First-principles data

According to HSE06, Au replacing Sn (AuSn) in K2NiF4-type dibarium stannate (1 in every 5 substituted) has a computed HOMO-LUMO energy gap ΔEHL of 1.444 eV, a net magnetic moment of the simulation cell (spin only) of 1 μ_B and a maximum local spin moment of 0.421 μ_B.
According to r²SCAN, a neutral P vacancy (site 4 of 8) in GaAl7P8 [P3m1] (64-atom cell) (remark: doubtful: the moment doesn't fit the electron count, so bands are partly filled on this k-mesh) has a net magnetic moment of the simulation cell (spin only) of 0.778 μ_B and a maximum local spin moment of 0.076 μ_B.